Calculated properties

Within PBEsol, the band of the bend of OH bonded to Hf (one mode per cell) at the reacting site after the step Hf-O-H* + Ti(OMe)4 → Hf-O-Ti(OMe)3* + MeOH (earlier: HfCl4 binds at O-H and loses Cl as HCl, then H2O replaces the grafted group's Cl with OH, releasing HCl (three times)) on hydroxylated α-cristobalite SiO$_{2}$(101) (single silanols, 4.9 OH/nm²) (1.6 nm² per periodic cell) (remark: such values missed their lab check in r2SCAN+rVV10; the product may have lower forms; less sure, as it couples to atoms that were held) is found to have a harmonic wavenumber of 401 cm-1. Within r²SCAN + T-matrix and Boltzmann transport, the point defect Ce$_\text{Zn}$ in ZnO (zinc oxide) (charge state +2, free-carrier scattering neglected, defect concentration 1 × 10²⁰ cm⁻³, T = 300 K, RTA) (remark: this method missed its lab check on dopants that give free carriers; the defect's scattering is probably a little low) is found to have a frequency below which phonons contribute 50% of κ$_{L}$ of 2.6 THz and a phonon mean free path (MFP) at which cumulative κ reaches 50% of the total of 29 nm. Within ωB97X-D3(BJ), the transition state of the gas-phase protolysis Ru(C2H5)Cp(CO)2 + CH3CH2OH → Ru(CH3CH2O)(C2H5)(CO)2 + CpH (reaction path with spin multiplicity 1) is found to have an imaginary frequency magnitude of 728 cm-1 and a total Hirshfeld charge of the reactant 1 fragment of 0.11 e. Within LDA, polar orthorhombic (Pca21) ZrO2 with Ho on 6.25% of the cation sites and compensating vacancies on 1.56% of the O sites (stress-free, one quasi-random Zr30Ho2O63 cell, single domain, axis 1 the long one and 3 along the polarization as counted from fluorite) (remark: not checked against measurements) is found to have a C$_{44}$ of 80 GPa, a C$_{55}$ of 80 GPa and a C$_{66}$ of 114 GPa. Within binary-encounter-Bethe (BEB) theory on Hartree-Fock orbitals with an ωB97M-V threshold, gaseous TiCl2I (name: dichloroiodotitanium) (remark: not checked against measurements; its ionization threshold is unsure) is found to have a total electron-impact ionization cross section Q$_{ion}$(10 eV) of 0.0377 Å², a total electron-impact ionization cross section Q$_{ion}$(12 eV) of 0.553 Å² and a total electron-impact ionization cross section Q$_{ion}$(15 eV) of 2.57 Å². Within r²SCAN+rVV10, the etch step (*Si)3SiBr + MeOH(g) → (*Si)3Si(OCH3) + HBr(g) (MeOH replacing Br) on bromine-terminated silicon (111) with one Si-Br bond per top-layer atom (A$_{cell}$ = 1.15 nm²) (remark: this method missed its lab check on barriers) is found to have a forward barrier from the adsorbed state of 2.61 eV, a ΔE‡ measured from the separated reactants of 2.36 eV, a reverse activation energy relative to the adsorbed products of 2.50 eV and a max(E$_{later}$ − E$_{earlier}$) over all pairs of states on the reaction pathway, desorption included of 2.61 eV. the Si-Si bond-breaking attack of OH⁻(aq) on the SiH(SiH$_{3}$)F-SiH$_{3}$ cluster model of silicon (associative pathway, 3 additional explicit waters, etchant concentration 1 mol/L) was studied in PBE0-D3(BJ)/SMD//B3LYP-D4 (remark: this method missed its lab check; the change with temperature is unreliable), where its log10 of the Eyring rate constant per bond (s⁻¹) at 80 °C and 1 M etchant equals 6.6. SiH$_{3}$CH$_{3}$ adsorbed on Co/Si-terminated CoSi(100) precovered with 1.9 (EtCp) per nm² (slab cell with a surface area of 1.56 nm²) was studied in rev-vdW-DF2 (remark: this method missed its lab check on clean surfaces; it may split as it lands), where its adsorption energy ΔE$_{ads}$ (exothermic negative) equals -1.16 eV. An O atom (neighbours Ga at 1.81 Å (which has 4 O), Ga at 1.96 Å (5 O), Ga at 1.98 Å (5 O)) in amorphous indium-gallium oxide (1:5 In:Ga) (defect-free, melt-quenched sample 2, broadened by 1 eV, energy scale aligned to the experimental peak of ZnO) was studied in LAK with a full core hole on r²SCAN geometries (remark: such values missed their lab check; a learned potential made the glass), where its oxygen K-edge photoabsorption onset (defined by σ reaching 0.25 Mb) equals 531.85 eV, its centre of gravity of the oxygen K-edge X-ray absorption spectrum over 528–548 eV equals 539.03 eV, its O K-edge XAS peak position (1st of 4 peaks) equals 533.6 eV, its O K-edge absorption peak energy (2nd of 4 peaks) equals 536.3 eV, its energy of the 3rd of 4 absorption maxima at the oxygen K edge equals 538.5 eV and its energy of the 4th of 4 peaks in the oxygen K-edge X-ray absorption spectrum equals 540.5 eV. Within LAK on r²SCAN geometries, a Zn atom (bonded to 4 O; 3.04 Å from the defect) at interstitial H (charge +1; as a hydroxyl; nearest metals Ga at 2.2 Å, Zn at 2.4 Å, Zn at 2.6 Å, Ga at 2.9 Å and In at 2.9 Å) in a-InGaZnO (In:Ga:Zn = 2:1:3) (remark: such values missed their lab check; a learned potential made the glass) is found to have a C_Q(⁶⁷Zn) of -18.6 MHz. Within HSE06 on r²SCAN geometries, an O atom (bonded to 2 In and 1 Ga; 3.48 Å from the defect) at an O vacancy with one H 4.1 Å away (charge -1; as H on metal; the missing O was bonded to 2 Ga and 1 Zn; the metals nearest to the vacant site are In at 2.0 Å, In at 2.1 Å, In at 2.4 Å, Ga at 2.8 Å and Ga at 3.5 Å) in a-InGaZnO$_{4}$ (remark: such values missed their lab check; a learned potential made the glass; it may ionize in a larger cell; metals trap two of the electrons, and in HSE06 such forms are almost never as stable as charge +1) is found to have a ¹⁷O quadrupole coupling constant (C_Q) of 5.27 MHz. a free-standing (101) film of 6 cation layers cut from anatase (I41/amd) TiO2 (2×1 cell, bare, doped with 1 Ba for Ti and 1 O vacancy per 39 Å² cell, dopants in the middle layers) was studied in PBEsol on r²SCAN+rVV10 geometries (remark: not checked against measurements), where its solution energy (taking up rock-salt BaO and giving off rutile TiO2) equals 0.806 eV per Ba and its magnitude of the dopant-induced change in the vacuum potential step across the slab equals 0.39 eV.